First-principles data

1. SmRhSi3 (space group I4mm), (101) surface, ending in Sm over Si and, on the other side, ending in Si over Si and Rh: r²SCAN mean surface excess energy per unit area 1.42 J/m^2, directionally averaged mean tensile surface stress f 1.4 N/m